Hf2Ru6C [No. 225]
functional: PBEsol
resistivity at 300 K: 20.4 μΩ cm

B2 ruthenium monoaluminide, +1.5% biaxial strain in (110), no Poisson relaxation
functional: LDA
density of states within about 0.2 eV of the Fermi level: 0.790 states/eV per atom
mean Fermi velocity: 5.598 10⁵ m/s
energy relative to the unstrained cell: 9.211 meV/atom
mean in-plane stress, positive in tension: 7.593 GPa

NbTiSi [No. 189]
functional: rev-vdW-DF2
density of states within about 0.2 eV of the Fermi level: 0.867 states/eV per atom

AuNCO [Cmcm]
functional: GW (G₀W₀@PBE)
calculated smallest direct gap: 2.167 eV

Au2Al2SeS3 [No. 1]
functional: r2SCAN
mean electronic relative permittivity: 7.908
long-wavelength refractive index (mean over directions): 2.812

Ga2Ge2O7 [C2/m]
functional: PBEsol
remark: without LO-TO splitting
highest zone-center phonon: 1044 cm-1

SrRhZn [No. 74]
functional: PET-OMat-S (machine-learned potential)
shear modulus (Hill average): 26.00 GPa
Young's modulus (Hill average): 68.99 GPa
Poisson's ratio (Hill average): 0.326
longitudinal speed of sound in a polycrystal: 3.810 km/s
transverse speed of sound in a polycrystal: 1.934 km/s
elastic Debye temperature: 236.3 K

MoCuAl [No. 74]
functional: PBEsol+DMFT
largest lasting moment of a d shell in the paramagnet: 0.101 μB
largest instantaneous moment of a d shell: 1.787 μB
mass enhancement of the quasiparticles: 1.102

β-cristobalite SiO2 [I-42d], -2% uniaxial strain along [110]
functional: r2SCAN
remark: doubtful: two programs disagree under PBEsol
mean lattice thermal conductivity at 300 K: 14.25 W/(m K)
lattice thermal conductivity along the c axis at 300 K: 13.34 W/(m K)
mean lattice thermal conductivity at 300 K with a single isotope of each element: 14.28 W/(m K)
measured: unstrained SiO2 (amorphous, fused quartz glass): thermal conductivity = 1.4 W/(m K); unstrained SiO2 (quartz, P3121): thermal conductivity = 12 W/(m K) (along c, normal conditions)

ZrPt2Se5Te [No. 8]
functional: r2SCAN+SOC
remark: doubtful
electron effective mass: 1.34 m_e

MnCoF6 [R-3]
functional: TASK
remark: not the ground state
largest spin moment on one atom: 3.181 μB

LaAlSi2 [P-3m1]
functional: MS2
calculated band gap: 0.00 eV

Ba2Zn2SiIn [No. 187]
functional: HSE06
calculated band gap: 0.00 eV

Nb2Pt3 [No. 139]
functional: HSE06
lowest optical phonon at the zone centre (negative if imaginary): 34.06 cm⁻¹

K2PdF3Cl [No. 38]
functional: r2SCAN+D3(BJ)-ATM
lowest optical phonon at the zone centre (negative if imaginary): 69.04 cm⁻¹
mean electronic relative permittivity: 2.542
long-wavelength refractive index (mean over directions): 1.595

LaPdHgGa2 [No. 119]
functional: PBEsol
remark: without LO-TO splitting
highest zone-center phonon: 227 cm-1